Calculated properties

formula, symmetry, system, functional, remark, result
Ta3Nb3As3Sb2P, "C2, monoclinic", "-2.25% biaxial strain in the (001) plane, other dimensions held", r2SCAN, -, lowest zone-centre optic mode frequency (negative when imaginary) 86.93 cm^-1
YGe3, Pm-3m, -, PET-OMAD-S (machine-learned potential), -, Voigt–Reuss–Hill shear modulus 32.17 GPa; Hill-averaged Young's modulus 85.08 GPa; elastic modulus C11 105.7 GPa; elastic modulus C12 66.90 GPa; elastic modulus C44 45.17 GPa; Poisson's ratio νH in the Hill approximation 0.322
HfZrGe2As2, "P4mm, tetragonal", -, optB88-vdW, doubtful, density of states N(E) averaged over approximately EF ± 0.2 eV 0.390 states/eV per atom
In2Ga2NSb3, "P3m1, trigonal", +2.4% shear strain between [11-20] and [0001], MVS, -, calculated E_gap 0.00 eV
Cs3RbAuBr3, "Amm2, orthorhombic", -, PBEsol, doubtful, electron effective mass 0.63 m_0
Zn5SSe3Te, "R3m, rhombohedral", -, Stillinger-Weber (force field), -, bulk modulus K 81 GPa
Sc2O2Se, "P-3m1, trigonal", -1% uniaxial strain along [0001], rVV10, without LO-TO splitting, highest-frequency Γ mode without LO–TO splitting 487 cm^-1
Na3NbS2Se2, "Fmm2, orthorhombic", -, PET-OMAD-S (machine-learned potential), -, Voigt–Reuss–Hill shear modulus 8.48 GPa; Hill-averaged Young's modulus 22.83 GPa; Poisson's ratio νH in the Hill approximation 0.346; longitudinal sound velocity vl (polycrystalline) 3.280 km/s; transverse wave speed cT in a polycrystalline solid 1.592 km/s; Debye characteristic temperature from elastic data 185.1 K
Sn2GeSi9, "P3m1, trigonal", +1.2% uniaxial strain along [0001], GFN1-xTB (tight binding), -, strain energy Es 1.506 meV per atom; stress along the uniaxial loading direction (positive for tension) 1.540 GPa
Cs5AgO2Te, "P4/mmm, tetragonal", -, HSE06, -, calculated E_gap 2.22 eV
ScSiSe3, "R-3, rhombohedral", -, HSE06+D3(BJ), -, elastic modulus C33 46.70 GPa; elastic modulus C44 14.52 GPa; Poisson's ratio νH in the Hill approximation 0.231
Cu3YAl2O6, C2/m, -, MACE-MPA-0 (machine-learned potential), doubtful: the cell and its end members may not have kept one structure, "E_mix (ref. CuAlO2 and CuYO2, both R-3m) 67.46 meV per atom"